First-principles data

Crystal  Symmetry  System  Method  Remark  Result
HgCuSI  Pna21  (100) face, 10.6 Å film  DFT (PBEsol)  -  E_vac − E_CBM 4.13 eV
Nb-Ni compound NbNi  P4/mmm  -  HSE06 hybrid DFT  -  calculated VBM–CBM gap 0.00 eV
NaPS3  P21/m  Cl-on-S substitution (site 1 of 5), 1 in 24  r2SCAN0  -  calculated widest gap in the density of states around EF 2.607 eV; calculated energy separation between the highest filled and lowest empty states 2.607 eV; total magnetization of the cell 1 μB; largest atomic spin magnetic moment 0.231 μB
copper iron cobalt selenide (CuFeCo4Se8)  I-4m2  -  r2SCAN meta-GGA  not the ground state  unit-cell parameter a 7.083 Å; c-axis lattice parameter 10.02 Å